DFT results

When Cu (copper) is calculated with r2SCAN meta-GGA, the mean density of states in a window of roughly ±0.2 eV centred on EF is 0.283 states/eV per atom and the ⟨vF⟩ is 11.52 10⁵ m/s.
We ran DFT (PBEsol) on the (001) surface of CuAuSn [I4/mmm] (12.8 Å film) (remark: doubtful: the k-mesh, or the interpolation on it, may be too coarse) and found that its mean density of states in a window of roughly ±0.2 eV centred on EF is 0.411 states/eV per atom.
We ran DFT (PBE) on a (112̄0) slab of IrCuAl₃ [P3m1, trigonal] (8.4 Å thick film) and found that its mean density of states in a window of roughly ±0.2 eV centred on EF is 0.383 states/eV per atom.
We ran DFT-LDA on a (001) slab of Pt (platinum) (9.9 Å thick film) and found that its mean density of states in a window of roughly ±0.2 eV centred on EF is 1.876 states/eV per atom.
When a (100) slab of BaAl₄ [I4/mmm, tetragonal] (13.7 Å thick film) is calculated with DFT (PBE) (remark: doubtful), the mean density of states in a window of roughly ±0.2 eV centred on EF is 0.388 states/eV per atom.
We ran PW91 on rhombohedral elemental bismuth [R3̄m, rhombohedral] (remark: doubtful) and found that its mean density of states in a window of roughly ±0.2 eV centred on EF is 0.076 states/eV per atom.
We ran DFT (PBEsol) on a (112̄0) slab of Mo₂Co₂NiSi₄ [P3m1, trigonal] (5.6 Å thick film) and found that its mean density of states in a window of roughly ±0.2 eV centred on EF is 0.646 states/eV per atom.
We ran DFT (PBEsol) on PtPdGeSi [Pmn21] and found that its mean density of states in a window of roughly ±0.2 eV centred on EF is 0.254 states/eV per atom.